First-principles data

Compound & Space group & System & Theory & Remark & Change in the relaxed work of separation per In atom (its segregation energy from the crystal to the new surface, negative if it embrittles) [eV] & Relative change in the relaxed work of separation (from the pure crystal's) [%] \\
\hline
Mo & Im-3m, #229 & decohesion at a (100) layer of indium atoms substituting for molybdenum, 2.52 In atoms/nm² (1 per 4 primitive surface cells), charge-neutral supercell, cleaved between atomic layers 1.58 Å apart & RPBE on rescaled r²SCAN geometries & the same calculation in r2SCAN missed its lab check; may be of another magnetic state & -2.94 & -19.6 \\